DFT results

Formula	Space group	System	Method	Remark	Result
Sr2AgHg	Amm2	-	DFT (r2SCAN)	-	density of states within about 0.2 eV of the Fermi level 0.665 states/eV per atom; mean Fermi velocity 4.365 10⁵ m/s
hexagonal Nb₄VC₂N₃	P6̄m2	-	DFT (r2SCAN)	-	density of states within about 0.2 eV of the Fermi level 0.480 states/eV per atom
orthorhombic Ca₂Pd₃	Immm	-	BEEF-vdW	-	density of states within about 0.2 eV of the Fermi level 0.352 states/eV per atom
tetragonal Rh₂CuAl₄	P4/mmm	-	WC	doubtful	density of states within about 0.2 eV of the Fermi level 0.390 states/eV per atom
trigonal Ga₄N₃As	P3m1	-	AM05	-	density of states within about 0.2 eV of the Fermi level 0.110 states/eV per atom
TaVSn	Imma	on the lattice of TaVGa	DFT (r2SCAN)	-	density of states within about 0.2 eV of the Fermi level 0.629 states/eV per atom
tetragonal AgZnGaAl₂	I4mm	using the MgZnGaAl₂ cell parameters	SCAN	-	density of states within about 0.2 eV of the Fermi level 0.286 states/eV per atom
tetragonal Ba₂IrO₄	I4/mmm	ε = -1.5% along [110], all other strain components zero	hybrid DFT (HSE06)	-	density of states within about 0.2 eV of the Fermi level 0.379 states/eV per atom; energy relative to the unstrained cell 2.620 meV/atom; uniaxial stress, positive in tension -3.849 GPa
SrCaMg4Zn2Sn2	Amm2	-	r²SCAN+D3(BJ)	-	density of states within about 0.2 eV of the Fermi level 0.357 states/eV per atom
orthorhombic Ca₂GeAl	Cmcm	-	HSE12s	-	density of states within about 0.2 eV of the Fermi level 0.424 states/eV per atom
FeB-type TiSi	Pnma	-	r²SCAN+rVV10	-	density of states within about 0.2 eV of the Fermi level 0.276 states/eV per atom
tetragonal NbAlN₂	I4₁/amd	-	r²SCAN+rVV10	-	density of states within about 0.2 eV of the Fermi level 0.206 states/eV per atom
Pt2CuAl	Fm-3m	-	HISS	-	density of states within about 0.2 eV of the Fermi level 0.366 states/eV per atom; mean Fermi velocity 7.598 10⁵ m/s; energy relative to the I4/mmm structure 60.98 meV/atom
ZrTaC	P21/m	-	r²SCAN+SOC	-	density of states within about 0.2 eV of the Fermi level 0.677 states/eV per atom
tetragonal LaZr₂Ir₂	I4/mmm	at p = 3 GPa	DFT-PBEsol	-	density of states within about 0.2 eV of the Fermi level 0.704 states/eV per atom
tetragonal Hf₂Co	I4/mcm	-	DFT (r2SCAN)	-	density of states within about 0.2 eV of the Fermi level 0.945 states/eV per atom